First-principles data

Within r2SCAN+rVV10, P6/mmm NbB2(10-11) on P4/nmm LaOCl(001) is found to have a minimum distance across the interface d_min of 2.70 Å and an interfacial dipole shift of 0.57 eV.

the MoP2(010) [Cmc21]/AlInN2(100) [Pmc21] [wurtzite (11-20)] interface was studied in r2SCAN+rVV10, where its minimum distance across the interface d_min equals 1.61 Å and its interfacial dipole shift equals 1.09 eV.

the Nb2Se3(10-1) [P21/m]/SrCO3(101) [Pnma] interface was studied in r2SCAN+rVV10, where its minimum distance across the interface d_min equals 2.25 Å and its interfacial dipole shift equals 0.69 eV.

the NbPd3(112) [I4/mmm]/HfO2(210) [Pca21] interface was studied in r2SCAN+rVV10, where its minimum distance across the interface d_min equals 1.94 Å and its interfacial dipole shift equals 0.90 eV.

Within r2SCAN+rVV10, the Ti3AlC2(0001) [P63/mmc]/HgCdTe2(100) [P-4m2] [zincblende (110)] interface is found to have a minimum distance across the interface d_min of 2.66 Å and an interfacial dipole shift of 0.52 eV.

Within r2SCAN+rVV10, the ScSb(100) [Fm-3m]/Te(10-10) [P3121] interface is found to have a minimum distance across the interface d_min of 2.91 Å and an interfacial dipole shift of -0.48 eV.

Within r2SCAN+rVV10, the Ti3AlN(110) [Pm-3m]/SrBiO3(010) [P21/c] interface is found to have a minimum distance across the interface d_min of 1.90 Å and an interfacial dipole shift of -0.57 eV.

the Sc3InN(110) [Pm-3m]/HfS3(001) [P21/m] interface was studied in r2SCAN+rVV10, where its minimum distance across the interface d_min equals 2.53 Å and its interfacial dipole shift equals -1.74 eV.